Computed values

According to DFT-r2SCAN, an O atom (bonded to 2 In and 1 Zn at 1.82 to 2.12 Å) in low-density a-InGaZnO4 model with ρ = 4.75 g·cm⁻³ (defect-free, quenched sample 7) (remark: such values missed their lab check; a learned potential made the glass; the sign means little, as η is near 1) has a quadrupole coupling C_Q of ¹⁷O of 2.72 MHz and a field-gradient asymmetry η of 0.99.